Calculations on an intermediate of the gas-phase ligand exchange Ta((CH3)3CN)(N(CH3)2)3 + BH3 → TaH((CH3)3CN)(N(CH3)2)2 + BH2N(CH3)2 (singlet, with both the old and the new bonds) with ωB97M-V//ωB97X-D3(BJ) (remark: not checked against measurements) yield an enthalpy at 298 K relative to the separated reactants of -189.4 kJ/mol.
With r2SCAN molecular dynamics, we obtain for one impact of a neutral 50 eV Ar atom on fluorinated monoclinic HfO₂(-111) with 18.3 F per nm², after 4.6 exchanges per nm² of O for 2 F (incident along the normal, aimed at a point 0.1 Å from the highest Hf atom, on a line that passes 1.35 Å from F 1.2 Å above the top and 1.67 Å from F 1.0 Å above the top, slab at 0 K, depths below the host's highest atom, negative above it) (remark: one trajectory, not a mean) a gain in potential energy (at 28.7 fs) of 10.78 eV, a gain in potential energy (at 36 fs) of 8.02 eV, a gain in potential energy (at 43.1 fs) of 10.82 eV, a gain in potential energy (at 50.1 fs) of 11.92 eV, a gain in potential energy (at 90.5 fs) of 13.87 eV and a gain in potential energy (at 299.6 fs) of 15.61 eV.
Calculations on the etch step (*O)3SiF + HF(g) + NH3(g) → (*O)2SiF2 + *OH + NH3(g) (HF breaking the Si-O back bond, with NH3 as the proton's relay) on α-quartz SiO₂(10-10) with 7.6 vicinal silanols per 100 Å² (1.31 nm² cell) with HSE06-D3(BJ)//r2SCAN+rVV10 with a ωB97M-V cluster correction (remark: r2SCAN+rVV10 missed its lab check on barriers; a higher saddle may lie on the way; a proton is already shared or passed in the adsorbed state; the reference surface relaxed to a lower form) yield an activation barrier (from the adsorbed state) of 1.86 eV.
Calculations on an O atom (bonded to 1 In and 2 Ga; 2.87 Å from the defect) at interstitial H (charge +1; as a hydroxyl; nearest metals Ga at 2.5 Å, In at 2.6 Å, Ga at 2.6 Å, In at 2.6 Å and Ga at 2.7 Å) in a-InGaO (In:Ga = 1:5) with HSE06 on r2SCAN geometries (remark: such values missed their lab check; a learned potential made the glass) yield a quadrupole coupling C_Q of ¹⁷O of 6.15 MHz.
With RPBE at r2SCAN's lattice, we obtain for the complex formed by a phosphorus atom occupying a carbon lattice site and the carbon vacancy in 4H-silicon carbide (4H polytype, charge +1, Cs symmetry) a mean distance from P to 3 Si neighbours (for the defect's P) of 2.174 Å.
With r2SCAN ΔSCF on r2SCAN+rVV10 geometries, we obtain for a surface O atom (bonded to 3 Mg, and to W of the adsorbate; 0.4 Å above the adsorbate-free surface's top heavy atom) beside intact adsorbed WF6 on hydroxylated MgO(111), with 13.1 bridging OH per nm² (coverage 1.09 per nm²) (remark: its lab check passed, but had no case like this; at best metastable, as a reacted form is lower; a bond of the surface opens) a core-level O 1s binding energy (from the vacuum level of the adsorbate-free surface, calibrated to one measured line) of 533.79 eV, a core-level O 1s binding-energy shift (relative to the substrate's own line) of 1.56 eV, an initial-state part of the O 1s shift (relative to the substrate's own line) of 2.15 eV and a final-state (screening) part of the O 1s shift (relative to the substrate's own line) of -0.59 eV.
With transition-state theory on RPBE with r2SCAN+rVV10's prefactor, we obtain for Ag/Cu(100) (single adatom, 3% biaxial tensile strain) (remark: not checked against measurements; the prefactor is assumed, and may be tenfold off) a rate per path of exchange with a surface atom (25 °C) of 1.8 s⁻¹, a rate per path of exchange with a surface atom (100 °C) of 490 s⁻¹, a rate per path of exchange with a surface atom (250 °C) of 300000 s⁻¹ and a rate per path of exchange with a surface atom (400 °C) of 1e+07 s⁻¹.
With harmonic transition-state theory on RPBE//rev-vdW-DF2, we obtain for the ALD surface step MoOCl₄* + B* → MoOCl₃* + BCl* on Mo(321) with 16.2 nm⁻² of preadsorbed B (1.11 nm² cell) (remark: it may split as it lands; the surface itself rearranges; the search may have missed a lower arrangement of the layer; may be too fast, as any rise to the separated fragments isn't counted) a log10 of the forward rate constant in s⁻¹ (200 °C, per site at unit coverages) of -1.1, a log10 of the forward rate constant in s⁻¹ (300 °C, per site at unit coverages) of 1.3 and a log10 of the forward rate constant in s⁻¹ (400 °C, per site at unit coverages) of 3.0.
With HSE06 on r2SCAN geometries, we obtain for an In atom (bonded to 5 O; to 6 O without the defect; 2.73 Å from the defect) at an O vacancy holding two H (charge +2; as one H on metal and a hydroxyl; the missing O was bonded to 4 In; nearest metals In at 2.1 Å, In at 2.3 Å, In at 2.3 Å, In at 2.7 Å and Zn at 3.7 Å) in a-InZnO (In:Zn = 2:1) (remark: such values missed their lab check, which had only other elements; a learned potential made the glass) a quadrupole coupling C_Q of ¹¹⁵In of -126 MHz.
With LAK on r2SCAN geometries, we obtain for Te-doped GaSb (F-43m, 6.25% of Sb sites substituted, 1.1×10²¹ cm⁻³) (periodic array of neutral dopants, at the undoped r2SCAN+rVV10 lattice, no spin-orbit coupling) (remark: the same calculation in HSE06 missed its lab check; the sampled k-points may miss some valleys) a rise of the absorption edge (undoped host with as many electrons in jellium) of 0.605 eV, an optical effective mass (undoped host with as many electrons in jellium) of 0.211 m_e and a unscreened plasma energy (undoped host with as many electrons in jellium) of 2.68 eV.
With HSE06 on r2SCAN geometries, we obtain for an O atom (bonded to 4 Zn; 3.14 Å from the defect) at an O vacancy (charge 0; the missing O was bonded to 2 In and 2 Zn; nearest metals Zn at 1.7 Å, In at 1.9 Å, In at 2.3 Å, Zn at 2.3 Å and Zn at 2.9 Å) in amorphous In-Zn oxide (In:Zn = 1:5) (remark: such values missed their lab check; a learned potential made the glass; it may ionize in a larger cell) a quadrupole coupling C_Q of ¹⁷O of 4.15 MHz.
Calculations on Al on Si's site in β-Si3N4 (P63/m) (neutral, 1 unpaired electron, 1e20 defects/cm³) with r2SCAN + T-matrix and Boltzmann transport (remark: this method missed its lab check; leaves out scattering by the defect's spin or reorientation; this method makes the pure crystal's conductivity far too high; sensitive to a small gap between the defect's levels) yield a mean phonon-defect scattering rate from the mass change alone (2 THz) of 0.00020 ns⁻¹, a mean phonon-defect scattering rate from the mass change alone (3 THz) of 0.0014 ns⁻¹, a mean phonon-defect scattering rate from the mass change alone (4 THz) of 0.0034 ns⁻¹, a mean phonon-defect scattering rate from the mass change alone (6 THz) of 0.023 ns⁻¹, a mean phonon-defect scattering rate from the mass change alone (8 THz) of 0.086 ns⁻¹ and a mean phonon-defect scattering rate from the mass change alone (12 THz) of 0.12 ns⁻¹.
Calculations on a Ti atom (in ClHOTi; bonded to O and Cl, and to 2 O of the surface) of the adsorbed product of the step (O)2TiCl2* + H2O → (O)2TiCl(OH)* + HCl (earlier: TiCl4 binds at O-H and loses Cl as HCl, then the grafted group loses Cl as HCl to another O-H) on hydroxylated anatase TiO2(001), with 4.7 terminal OH per nm² (coverage 0.78 per nm²) with r2SCAN ΔSCF on r2SCAN+rVV10 geometries (remark: not checked against measurements; the real surface's full reconstruction is left out; the product may have lower forms; less sure for a transition metal in a compound) yield a core-level Ti 2p3/2 binding-energy shift (relative to Ti bonded to 4 Cl in gaseous TiCl4) of -1.92 eV, an initial-state part of the Ti 2p3/2 shift (relative to Ti bonded to 4 Cl in gaseous TiCl4) of -0.99 eV and a final-state (screening) part of the Ti 2p3/2 shift (relative to Ti bonded to 4 Cl in gaseous TiCl4) of -0.93 eV.
With DFT (r2SCAN), we obtain for wurtzite-structure AlN containing 16.7 at.% magnesium and 16.7 at.% titanium relative to total cations ((0001) film at +1% biaxial strain, one quasi-random Al32Mg8Ti8N48 cell, lowest unconstrained path found for polarization reversal in 48 formula units) (remark: not checked against measurements) a switching barrier of 62.4 meV per formula unit.
Calculations on Os on Al's site in α-Al2O3 (R-3c) (charge -2, spin 1/2, about C1 symmetry, nucleus: Os with 6 O at 2.08 to 2.39 Å, part of the defect and with the most spin) with hybrid DFT (HSE06) (remark: transition-metal guests' couplings missed their lab check; this charge is never the stable one; the orbital term is left out, and may be large; the isotropic part lacks core polarization; in a test radical the isotropic part was over 25% off the all-electron value) yield an axial ¹⁸⁹Os hyperfine coupling b (A∥ = a + 2b) of 51.2 MHz.
With LAK with a full core hole on r2SCAN geometries, we obtain for an O atom (of a hydroxyl; neighbours In at 2.20 Å (which has 6 O), In at 2.22 Å (6 O); H at 0.974 Å; 0.97 Å from the defect) at interstitial H (charge +1; as a hydroxyl; nearest metals Ga at 2.6 Å, In at 2.7 Å, In at 2.7 Å, Zn at 3.2 Å and Ga at 3.2 Å) in amorphous 2:3:1 indium-gallium-zinc oxide (remark: such values missed their lab check; a learned potential made the glass; includes a lasting rearrangement of the glass) a shift of the onset of the O K-edge absorption (relative to the same atom without the defect) of 1.66 eV and a shift of the centroid of the O K-edge absorption (relative to the same atom without the defect) of 0.73 eV.
Calculations on gaseous CH2CCHNH2 (10 Pa in 100 Pa of N2) with unimolecular rate theory on ωB97M-V//PBE0-D3(BJ) (remark: this method missed its lab check on main-group rates; faster routes may be missing) yield a log10 of an upper bound on the total one-step unimolecular decomposition rate in s⁻¹ (100 °C) of -27.7, a log10 of an upper bound on the total one-step unimolecular decomposition rate in s⁻¹ (200 °C) of -18.0, a log10 of an upper bound on the total one-step unimolecular decomposition rate in s⁻¹ (300 °C) of -11.8, a log10 of an upper bound on the total one-step unimolecular decomposition rate in s⁻¹ (400 °C) of -7.6 and a temperature at which an upper bound on the total one-step unimolecular decomposition rate reaches 0.01 s⁻¹ of 620 °C.
Calculations on Si–Si bond cleavage in the silicon cluster model SiH(SiH₃)(OH)-SiH₃ by HF and H₃O⁺ in aqueous solution (3 further explicit waters, etchant at 1 mol/L, its parts already together, associative path) with ωB97M-V/SMD//B3LYP-D4 (remark: this method missed its lab check) yield a Gibbs energy barrier at 25 °C (largest rise from the reactants or any minimum reached first) of 108.2 kJ/mol and a log10 of the Eyring rate per bond in s⁻¹ (25 °C, 1 mol/L of preassociated etchant) of -6.2.
Calculations on gaseous ZrCp(NMe2)2 (name: (cyclopentadienyl)bis(dimethylamido)zirconium) with binary-encounter-Bethe (BEB) theory on G0W0 levels//ωB97X-D3(BJ) (remark: not checked against measurements) yield an electron-impact ionization rate coefficient (Maxwellian electrons, kT = 2 eV) of 3.1e-15 m³/s, an electron-impact ionization rate coefficient (Maxwellian electrons, kT = 3 eV) of 1.5e-14 m³/s, an electron-impact ionization rate coefficient (Maxwellian electrons, kT = 5 eV) of 6.8e-14 m³/s and an electron-impact ionization rate coefficient (Maxwellian electrons, kT = 10 eV) of 2.9e-13 m³/s.
With r2SCAN+rVV10 on rev-vdW-DF2 geometries, we obtain for an ordered monolayer of the carboxylic acid C7H6O2 (R-COOH → RCOO* + ½ H2, R = phenyl) on adsorbate-free W₂N(001) (tetragonal, β-Mo₂N prototype) (3.64 molecules per nm², 2 per cell) (remark: not checked against measurements; the uncoated surface has a lower, rebuilt form; a carboxylate has bent over, and binds through its carbon too; a ring has leant over, and binds through its carbons) a reaction energy per molecule (from the uncoated surface and the gas, negative if favourable) of -3.63 eV.
Calculations on a tin atom occupying a sulfur lattice site in galena (lead sulphide) (Fm-3m, cubic) with r2SCAN+rVV10 with HSE06 band edges (remark: a further charge may be stable; a lower state may be missing; this method missed its lab check) yield a lowest stable charge of -2 e.
Calculations on the reaction Si3H8* → SiH3SiH2* + SiH3* on Ru/Si-terminated CsCl-type RuSi(110) precovered with 3.1 PF3 per nm² (0.97 nm² cell) with optB88-vdW//rev-vdW-DF2 (remark: the same calculation in rev-vdW-DF2 missed its lab check on clean surfaces' barriers; an adsorbate has partly split; the saddle has no imaginary mode on a rigid slab; the barrier may be too low, as DFT didn't follow the whole path) yield a reverse activation barrier from the separately adsorbed products of 2.00 eV.
Calculations on an ordered monolayer of the phosphonic acid C6H2F5O3P (R-PO(OH)2 → RPO3H* + ½ H2, R = pentafluorophenyl) on clean Ru(0001) with BEEF-vdW on rev-vdW-DF2 geometries (remark: not checked against measurements; a small difference, which magnifies errors) yield a reaction energy per added molecule (on going from 2.65 to 3.17 per nm², negative if favourable) of -2.5 eV and a reaction energy per added molecule (on going from 3.17 to 3.97 per nm², negative if favourable) of -2.5 eV.
Calculations on a cobalt atom occupying an aluminum lattice site in w-aluminum nitride (charge -2, spin 1, about C1 symmetry, nucleus: N with 4 Al at 1.88 to 1.90 Å, 3.14 Å from the atom with the most spin) with hybrid DFT (HSE06) yield an isotropic ¹⁴N hyperfine coupling a of 2.01 MHz, an axial ¹⁴N hyperfine coupling b (A∥ = a + 2b) of 0.39 MHz, a quadrupole coupling eQVzz/h of ¹⁴N of -0.07 MHz, a net spin on the atom (in its Voronoi cell) of 0.011 electrons, a net s spin on the atom (in its PAW sphere) of 0.001 electrons and a net p spin on the atom (in its PAW sphere) of 0.006 electrons.
With DFT-PBEsol, we obtain for Mg randomly substituted for W in cubic tungsten (Im-3m, cubic) (6.0 per 100 lattice sites) a density of states at the Fermi level of 0.45 states/(eV atom).
Calculations on oxygen vacancy near the interface of silicon (001) with Si₂N₂O (1.8 Å into the amorphous Si2N2O from interface 2, at a site bonded to 2 Si) with hybrid DFT (HSE06) (remark: one site in one model; the defect moves or rebonds away from this site; its rebonding leaves an atom further out short of a bond; this method missed its lab check) yield an effective correlation energy U (charge +1) of 1.40 eV.
Calculations on SiH2CH3 adsorbed on Si-terminated tetragonal WSi2(112) precovered with 6.4 Br per nm² (1.24 nm² cell) with rev-vdW-DF2 (remark: the surface itself rearranges; the layer has a lower arrangement that the search missed) yield a shortest bond from adsorbate Si to surface W of 2.59 Å, a shortest bond from adsorbate Si to surface Si of 2.72 Å, a shortest bond from adsorbate H to surface Si of 1.66 Å, a longest C-H bond length within the adsorbate of 1.10 Å, a C-Si bond length within the adsorbate of 1.90 Å and a longest Si-H bond length within the adsorbate of 1.71 Å.
Calculations on diffusion of interstitial sulfur in cubic cobalt monosilicide (P2₁3, cubic) (under 1 bar of S2, as if the solution stayed dilute and no compound formed) with PBEsol + harmonic transition-state theory on rescaled r2SCAN geometries and vibrations (remark: not checked against measurements; the small cell strains the interstitial, raising its energy; the small cell strains the saddle, raising its energy) yield a log10 of the permeability in atoms/(m s) (100 °C) of -66.7, a log10 of the permeability in atoms/(m s) (400 °C) of -29.7 and a log10 of the permeability in atoms/(m s) (800 °C) of -12.5.
With hybrid DFT (HSE06), we obtain for Si on Al's site near the interface of amorphous Al2O3 on amorphous SiO2 (0.1 Å into the amorphous Al2O3 from interface 2, at a site bonded to 4 O) (remark: one site in one model) a net spin moment (charge state 0) of 1 μB, a length of the Si atom's shortest bond, to O (charge state 0) of 1.594 Å, an intrinsic atomic orbital (IAO) charge of the Si atom (charge state 0) of 1.68 e and a largest Hirshfeld spin of one atom, on Al (charge state 0) of 0.31 μB.
Calculations on the V_Si–P complex in cubic trinickel silicide (Pm-3m, cubic) with r2SCAN+rVV10 on rescaled r2SCAN geometries (remark: not checked against measurements; the small cell strains the interstitial, raising its energy) yield a log10 of the vacancies per host atom needed to trap half of the P (100 °C) of -85.2, a log10 of the vacancies per host atom needed to trap half of the P (400 °C) of -47.3 and a log10 of the vacancies per host atom needed to trap half of the P (800 °C) of -29.7.
With rev-vdW-DF2, we obtain for adsorbed CH₂ on CoAl(110) (mixed Al/Co termination, CH₃ precoverage 7.7 nm⁻²) (0.91 nm² cell) (remark: this method missed its lab check on clean surfaces) a formation energy (against CH4(g) and H2(g)) of 1.79 eV and a change in adsorption energy from the clean surface (positive if weaker) of 1.00 eV.
With r2SCAN+rVV10, we obtain for wurtzite-structure AlN containing 16.7 at.% zinc and 16.7 at.% hafnium relative to total cations ((0001) film at +2% biaxial strain, one quasi-random Al32Zn8Hf8N48 cell, uniform polarization reversal through the layered hexagonal structure) a mean travel of the anions relative to the cations of 1.033 Å and an effective charge of an anion over its travel of -3.03 e.